Simulation summary

formula  case  functional  remark  change in defect formation energy at +2% biaxial strain in the (001) plane, most favorable orientation, charge state 0 [meV]
diamond cubic silicon  Cl interstitial (Cl_i), most stable configuration of each charge state  HSE06  a charge isn't stable at this strain  -329